Calculated properties

a-Al2O3 functionalized with OH at 7.2 groups/nm², surface Al atom (bonded to 4 O, and to O of the adsorbate; 1.8 Å below the adsorbate-free surface's top heavy atom) beside intact adsorbed Hf(OiPr)4, surface coverage 0.45 nm⁻² / PBEsol ΔSCF on r2SCAN+rVV10 geometries (remark: its lab check passed, but had no case like this; one small patch, and a learned potential made the glass; the surface is metastable, as it has a lower form; its calibration, in a metal, may not carry over) / core-level Al 2p3/2 binding energy (from the vacuum level of the adsorbate-free surface, calibrated to one measured line) 79.21 eV